DFT results

SbCl⁺ formation from gas-phase SbClBr (e⁻ + SbClBr → SbCl⁺ + Br + 2e⁻) / ωB97M-V//ωB97X-D3(BJ) (remark: not checked against measurements) / minimum energy thermochemically required for the reaction at 0 K: 10.97 eV
electron-induced ion-pair dissociation of gaseous FeCl(CO)₃ into CO⁺ and FeCl(CO)₂⁻ / ωB97M-V//ωB97X-D3(BJ) (remark: not checked against measurements; the double hybrid and the other functionals disagree; a ground state's spin is unsure; spin-contaminated) / minimum energy thermochemically required for the reaction at 0 K: 12.90 eV
gas-phase EI fragmentation pathway C₂H₃Cl + e⁻ → C₂H₃ + Cl⁺ + 2e⁻, parent molecule: chloroethylene / ωB97M-V//ωB97X-D3(BJ) / minimum energy thermochemically required for the reaction at 0 K: 17.06 eV
gas-phase EI fragmentation pathway CF₂BrCF₂Br + e⁻ → CF₂BrCFBr + F⁺ + 2e⁻, parent molecule: 1,2-dibromotetrafluoroethane / B2GP-PLYP-D3(BJ)//ωB97X-D3(BJ) (remark: this method's mean absolute error is over its lab check's limit) / minimum energy thermochemically required for the reaction at 0 K: 22.14 eV
gas-phase dissociative ionization e⁻ + GaMe(NH2) → Ga(NH2)⁺ + CH3 + 2 e⁻ / PBE0-D3(BJ)//ωB97X-D3(BJ) (remark: not checked against measurements) / minimum energy thermochemically required for the reaction at 0 K: 9.60 eV
electron-induced ion-pair dissociation of gaseous FeI₂(CO)₃ into CO⁺ and FeI₂(CO)₂⁻ / r2SCAN-D4//ωB97X-D3(BJ) (remark: not checked against measurements; a ground state's spin is unsure) / minimum energy thermochemically required for the reaction at 0 K: 11.46 eV
gas-phase EI fragmentation pathway ZnCl₂(AsH₃) + e⁻ → ZnCl(AsH₃) + Cl⁺ + 2e⁻ / ωB97M-V//ωB97X-D3(BJ) (remark: not checked against measurements) / minimum energy thermochemically required for the reaction at 0 K: 17.50 eV
gas-phase dissociative ionization e⁻ + AlMe3(thf) → AlMe3 + THF⁺ + 2 e⁻, thf: tetrahydrofuran / r2SCAN-D4//ωB97X-D3(BJ) (remark: not checked against measurements) / minimum energy thermochemically required for the reaction at 0 K: 9.89 eV
gas-phase DEA reaction TeOCl + e⁻ → TeO + Cl⁻ / r2SCAN-D4//ωB97X-D3(BJ) (remark: not checked against measurements) / minimum energy thermochemically required for the reaction at 0 K: -0.95 eV
gas-phase EI fragmentation pathway GaF₂(OH) + e⁻ → GaF(OH) + F⁺ + 2e⁻ / ωB97M-V//ωB97X-D3(BJ) (remark: not checked against measurements) / minimum energy thermochemically required for the reaction at 0 K: 22.61 eV
gas-phase DEA reaction SbCl₂Br + e⁻ → SbClBr + Cl⁻ / B2GP-PLYP-D3(BJ)//ωB97X-D3(BJ) (remark: not checked against measurements) / minimum energy thermochemically required for the reaction at 0 K: -0.23 eV
the gas-phase dissociative electron attachment e⁻ + SeHPh → SeH + Ph⁻ / ωB97M-V//ωB97X-D3(BJ) (remark: not checked against measurements) / minimum energy thermochemically required for the reaction at 0 K: 2.01 eV